Calculated properties

Compound  Symmetry  Case  Method  Remark  Result  experimental value
Sr6Sn2O  P21/c  neutral Sr-on-Sn antisite, 36-atom cell  HSEsol  doubtful: a hybrid seldom loses a moment, so this one has probably kept a false state from its start  net magnetic moment of the simulation cell (spin only) 0.000 Bohr magnetons; maximum local spin moment 0.047 Bohr magnetons  -
Rb2TiF5  Immm  (010) surface, 12.6 Å film  r²SCAN+D3(BJ)  -  vacuum work function 2.41 eV  -
Mo3 Nb1 Ta2 (110)  P4/mmm  4.5 Å slab  r2SCAN  -  D(E) averaged from about 0.2 eV below to about 0.2 eV above E_F 1.210 states/eV per atom  -
Mg15 Si1  P-6m2  -  r2SCAN  -  unit-cell edge length a 6.281 Å; c lattice constant 10.20 Å  -
TaWV2S8  Pmm2  Sb substituting for V (site 1 of 2), 1 in 4  TM  doubtful: it includes the strain energy of another functional's geometry  substitution energy 4.28 eV  -
Hg1 K2 Se4 Sn1  I-42m  Au dopant on a Hg site (Au_Hg), substituted fraction x = 1/4  r²SCAN+D3(BJ)  -  substitution energy 1.50 eV  -
Ag1 W6 (10-11)  R-3  7.8 Å slab  TM  -  D(E) averaged from about 0.2 eV below to about 0.2 eV above E_F 0.873 states/eV per atom  -
In1 Mo1 O4 (010)  Cmmm  10.2 Å slab  PBEsol  doubtful: the cell isn't fully relaxed  net magnetization 0.13 μB/atom  -
Ni2GeO4  Fd-3m  Cr substituting for Ni, 1 in 8  OFR2  doubtful: it includes the strain energy of another functional's geometry  substitution energy -1.42 eV  -
Co3 Fe2 Ni2  -  slab cut parallel to the (100) plane, roughly 8 angstroms thick, using the ordered phase's crystallographic axes, outermost iron atoms replaced by manganese  N12  -  D(E) averaged from about 0.2 eV below to about 0.2 eV above E_F 1.201 states/eV per atom; spin polarization near E_F -64.75 %; maximum local spin moment 3.661 Bohr magnetons  -
In2SiS2Se  P-1  -  rVV10  -  formation energy from the elements -0.55 eV/atom  -
β-FeSi2  -  -  PBEsol  -  formation energy from the elements -0.56 eV/atom  formation enthalpy -18.6 kcal/mol (298 K)
Al4 Ge2 Ni1 Y1 (11-20)  R-3m  8.1 Å slab  HSE06  -  calculated E_gap 0.00 eV  -
C5 Hf4 Nb1  I4/m  -  HSE06  -  calculated E_gap 0.00 eV  -
Sr2NiH5  I4mm  -  r2SCAN  -  formation energy from the elements -0.52 eV/atom  -
Pb4 S2 Se1 Te1  C2  neutral Pb interstitial (Pb_i), simulation box of 32 atoms  HSE06  -  calculated largest energy gap near the Fermi level 0.360 eV; calculated E_gap (HOMO-LUMO) 0.360 eV  -